We ran SevenNet-l3i5 (machine-learned potential) on LaSc₄ intermetallic (space group I4/mmm, no. 139) (uniaxial strain ε = -1.2% along [001]) and found that its strain energy per atom is 0.499 meV atom⁻¹ and its tension-positive uniaxial stress is -0.495 GPa.